First-principles data

r2SCAN+rVV10 run on planar-constrained hexagonal h-GaN with 12.5% of the cations replaced by Mg and 12.5% by Hf, stress-free, one quasi-random Ga36Mg6Hf6N48 cell finished: effective coordination number of N = 3.9, mean bond length of N = 1.996 Å
ωB97M-V//ωB97X-D3(BJ) run on gas-phase dissociation BBr3(OMe2) → BBr3 + Me2O (remark: not checked against measurements) finished: bond dissociation energy at 0 K = 0.60 eV
HSE06 run on anatase TiO2 [I41/amd], Cu on Ti's site, in its lowest form at each charge (remark: the supercell may bias an open shell's anisotropy; not checked against measurements) finished: lowest principal value of the elastic dipole (positive if it expands the crystal) (charge -1, Fermi level at the valence band top) = -2.4 eV, middle principal value of the elastic dipole (positive if it expands the crystal) (charge -1, Fermi level at the valence band top) = 1.6 eV, highest principal value of the elastic dipole (positive if it expands the crystal) (charge -1, Fermi level at the valence band top) = 1.6 eV
harmonic transition-state theory on RPBE//rev-vdW-DF2 run on *MoF4 → *MoF3 + *F on Mo3Si(110) (Si-terminated) (remark: a bond is so stretched that an adsorbate may be little more than its pieces) finished: log10 of the forward rate constant in s⁻¹ (200 °C) = 10.8, log10 of the forward rate constant in s⁻¹ (300 °C) = 11.1, log10 of the forward rate constant in s⁻¹ (400 °C) = 11.3
r2SCAN run on Cl substitution for Al at the coincidence-lattice interface between RhAl(110) and O-terminated α-quartz SiO2(0001), solute coverage 1 atom per 1.25 nm², 10:6 coincidence cell, 0° rotation, SiO2 strained 0.9% and -1.1% (remark: this method missed its lab check; an idealized interface, with no sites tried inside the SiO2; the partner has distorted; a lower structure may exist; a lower, rearranged form isn't counted; the conductor would break within itself first; the fracture surfaces are metastable; the bare oxygen-rich face may have a lower form) finished: Rice-Wang change in the work of separation per solute atom (negative if embrittling) (solute on the RhAl fracture surface) = -3.91 eV, change in the work of separation per area (solute on the RhAl fracture surface) = -0.50 J/m²
r2SCAN+rVV10 run on amorphous InGaZnO4 surface bearing 6.9 OH groups per nm², reaction O-H* + Ru(tmm)(CO)3 → O-Ru(CO)3(tmm·H)* (Ru(tmm)(CO)3 = tricarbonyl(trimethylenemethane)ruthenium), 1.16 nm² cell (remark: this method missed its lab check on barriers; a lower path may exist; one patch of a glass that a learned potential made; the saddle may be that of another motion; the slab has a lower form) finished: activation barrier (from the adsorbed state) = 1.11 eV, transition-state energy (relative to the separated reactants) = 0.29 eV
ωB97M-V//ωB97X-D3(BJ) run on SF5Cl⁺ → Cl⁺ + SF5 in the gas phase (remark: not checked against measurements) finished: dissociation energy at 0 K = 3.65 eV
PBEsol run on oxygen-deficient Er-doped rutile TiO2 (2 Ti-site Er and 1 O vacancy in 12 f.u.), lowest arrangement found, stress-free, space group Pm (remark: not checked against measurements; the rutile cell can't hold a distortion that may lower it; its symmetry isn't settled) finished: lowest zone-center optical phonon (35-atom cell, no LO-TO splitting) = 12 cm-1, highest zone-center optical phonon (35-atom cell, no LO-TO splitting) = 832 cm-1
optB88-vdW//rev-vdW-DF2 run on decomposition of surface-bound SiHOH to surface-bound SiOH and hydrogen adatom on W(110) (remark: the same calculation in rev-vdW-DF2 missed its lab check) finished: activation barrier from the adsorbed reactant = 0.05 eV
LAK on r2SCAN geometries run on amorphous oxide with a metal composition of In:Ga:Zn = 3:1:2, O atom (bonded to 3 In and 1 Ga; 3.36 Å from the defect) at interstitial H (charge -1; as a hydroxyl; nearest metals Zn at 2.5 Å, Ga at 2.6 Å, Zn at 2.6 Å, Zn at 2.6 Å and In at 2.7 Å) (remark: such values missed their lab check; a learned potential made the glass; it may ionize in a larger cell; metals trap two of the electrons, and in HSE06 such forms are almost never as stable as charge +1; includes a lasting rearrangement of the glass) finished: quadrupole coupling C_Q of ¹⁷O = 2.79 MHz
ωB97M(2)//PBE0-D3(BJ) run on the gas-phase reaction ZnCl(NMe2) → ZnCl + NMe2 (remark: not checked against measurements) finished: bond dissociation enthalpy at 298 K = 285.7 kJ/mol
ωB97X-D3(BJ) run on gas-phase ligand exchange Rh(acac)(cod) + SiH2Cl2 → Rh(cod)Cl + SiH2ClOC(CH3)(CHC(CH3)(O)), acac: acetylacetonate, cod: 1,5-cyclooctadiene finished: Rh-Cl distance (new bond in the first product) = 2.27 Å, Rh-Cl Mayer bond order (new bond in the first product) = 0.83, Hirshfeld charge on the Rh in the first product = 0.36 e, Si-O distance (new bond in the second product) = 1.72 Å, Si-O Mayer bond order (new bond in the second product) = 1.38, Hirshfeld charge on the Si in the second product = 0.35 e
transition-state theory on ωB97M-V//PBE0-D3(BJ) run on gas-phase reaction Sn(OMe)4 + HF → SnF(OMe)3 + MeOH (remark: not checked against measurements; the saddle lies below the separated products; the reactants first form a complex; the barrier from the reactants' complex may be much higher) finished: log10 of the rate per molecule in s⁻¹ under 100 Pa of the co-reactant (200 °C) = 6.6, log10 of the rate per molecule in s⁻¹ under 100 Pa of the co-reactant (300 °C) = 5.9, log10 of the rate per molecule in s⁻¹ under 100 Pa of the co-reactant (400 °C) = 5.5
HISS run on interstitial O in amorphous In-Ga-Zn oxide (In:Ga:Zn = 1:1:2), at a site where it rests at charge 0 as a peroxide ion, with O bonded to Ga at 1.90 Å, In at 2.47 Å, and O bonded to Ga at 1.89 Å, Zn at 2.03 Å (remark: a learned potential made the glass; not checked against measurements, and a related check on crystals missed; a single hole may be bound too weakly; one site in one model; includes a lasting rearrangement of the glass; a lower form of another sort isn't counted) finished: effective correlation energy U = -2.24 eV
RPBE//r2SCAN+rVV10 run on α-cristobalite SiO2(101) with 4.9 single Si-OH groups per nm², reaction O-H* + SiMe3(OMe) → O-SiMe2(OMe)* + CH4 (first ligand exchange), 1.63 nm² cell (remark: not checked against measurements) finished: adsorption energy before reaction (negative if bound) = 0.01 eV, reaction energy (from the separated reactants to the separated products) = -1.27 eV, reaction energy (from the separated reactants to the adsorbed products, before desorption) = -1.08 eV, desorption energy of the gaseous product = -0.18 eV
RPBE//rev-vdW-DF2 run on reaction Nb(N(CH3)2)5* → Nb(CH3NCH2)(N(CH3)2)4* + H* on Si-terminated NbSi2(10-12) (remark: the top lies below the separated reactants or products) finished: energy of the transition state relative to the gas-phase reactant = 0.54 eV
ωB97M-V/SMD//B3LYP-D4 run on the second transition state in the aqueous cleavage of the Si-O bond of Si(OH)2F-OSiH3 (a cluster model of SiO2) by H3PO4 with H3O⁺, 3 further explicit waters, etchant at 1 mol/L, its parts already together, associative path; at this point: 2 H transfers finished: Si-O Wiberg bond order (bond to the leaving group) = 0.46, intrinsic atomic orbital charge on the central Si = 1.93 e, intrinsic atomic orbital charge on the leaving O = -0.92 e
LAK on r2SCAN geometries run on amorphous InZnO_x (In/Zn = 1/3), Zn atom (neighbours O at 1.88, 1.95 and 2.03 Å; nearest metal Zn at 2.69 Å; 1.72 Å from the defect) with the most spin in its sphere at an O vacancy (charge +1; the missing O was bonded to 4 Zn; nearest metals Zn at 1.7 Å, Zn at 2.0 Å, Zn at 2.4 Å, Zn at 2.5 Å and Zn at 3.4 Å) (remark: a learned potential made the glass; this form is never the stable one in HSE06) finished: net s spin on the atom (in its PAW sphere) = 0.055 electrons, net p spin on the atom (in its PAW sphere) = 0.064 electrons, net d spin on the atom (in its PAW sphere) = 0.000 electrons
HSE06 run on H_i point defect near the interface of a-SiO2 on a-InGaZnO4, 1.9 Å into the amorphous InGaZnO4 from interface 2, bonded to 1 O at charge +1, bonded to 1 Zn at charge -1 (remark: one site in one model; one charge is only metastable; the H stays a proton, with its electrons on the stack's own atoms; this method missed its lab check; includes rebonding) finished: vertical level above valence band of amorphous InGaZnO4 (charge 0 to +1) = 2.10 eV, relaxation energy after the vertical transition (charge 0 to +1) = 2.00 eV, mass-weighted displacement ΔQ between the charge states (+1/0) = 13.0 amu^½ Å
ωB97M-V//r2SCAN+rVV10 run on amorphous Al2O3 with 7.2 OH groups per square nanometer, reaction O-H* + HfCl4 → O-HfCl3* + HCl (first ligand exchange), 1.11 nm² cell (remark: r2SCAN+rVV10 missed its lab check on barriers; one patch of a glass that a learned potential made; other bonds change too; the saddle may be that of another motion) finished: activation barrier (from the adsorbed state) = 0.87 eV, transition-state energy (relative to the separated reactants) = -1.92 eV, reverse barrier (from an intermediate) = 0.13 eV, overall barrier (largest rise from any state to a later one, desorption included) = 1.13 eV
r2SCAN+rVV10 run on clean Cu(111) surface, reaction Ru(EtCp)2 → C14H17Ru* + H* (by C-H scission; Ru(EtCp)2 = bis(ethylcyclopentadienyl)ruthenium) at a full inhibitor layer of butanethiol (bound by BuSH → C4H9S* + ½ H2; 6.1 per nm²), less one molecule per cell,, 1.48 nm² cell (remark: not checked against measurements; an unconfirmed saddle) finished: transition-state energy (relative to the separated reactants) = 1.67 eV, activation barrier (from the adsorbed state) = 2.44 eV, shift of the transition-state energy by the inhibitor (inhibited less uninhibited surface, each at its best site) = 1.71 eV
PBEsol on r2SCAN geometries run on SiC [P63mc], single Shockley stacking fault (4,2) on (0001), 6H polytype, Zhdanov numbers counted towards the Si face, with 10×10²⁰ free electrons per cm³ (remark: not checked against measurements) finished: fault energy = -22.7 mJ/m²
r2SCAN run on amorphous oxide with a metal composition of In:Ga:Zn = 2:3:1, O atom (bonded to 3 In and 1 Zn; 2.96 Å from the defect) at an O vacancy holding one H (charge +1; as H on metal; the missing O was bonded to 1 In and 2 Ga; nearest metals Ga at 2.0 Å, In at 2.0 Å, Ga at 2.4 Å, Ga at 3.5 Å and Zn at 3.5 Å) (remark: not checked against measurements; a learned potential made the glass; without the cell's charged background, about 0.2 eV higher per unit of positive charge; with the core hole its sign may differ) finished: initial-state O 1s binding-energy shift (relative to its element's mean in the defect-free film) = 0.62 eV, initial-state O 1s binding-energy shift (relative to the same atom without the defect) = 0.05 eV
r2SCAN with HSE06 band edges run on LiNbO3-type lithium tantalate, P_O, in the growth that favours it most, with chemical potentials relative to the elements of -0.2 eV for P and -3.63 eV for O (remark: not checked against measurements) finished: formation energy with Fermi level at valence band top (charge -1) = 8.19 eV, formation energy with Fermi level in mid gap = -0.16 eV